Calculated properties

Within r2SCAN, an O atom (of a hydroxyl; neighbours Ga at 2.00 Å (which has 5 O), In at 2.17 Å (6 O); H at 0.987 Å; 0.99 Å from the defect) at interstitial H (charge -1; as a hydroxyl; nearest metals Ga at 2.4 Å, In at 2.5 Å, In at 2.8 Å, In at 3.2 Å and Zn at 3.3 Å) in amorphous InGaZnO$_{4}$ generated with a cooling rate of 3 K/ps (remark: such values missed their lab check; a learned potential made the glass; it may ionize in a larger cell; metals trap two of the electrons, and in HSE06 such forms are almost never as stable as charge +1; includes a lasting rearrangement of the glass; the sign means little, as η is near 1) is found to have a quadrupole coupling C_Q of ¹⁷O of 5.06 MHz and a field-gradient asymmetry η of 0.97.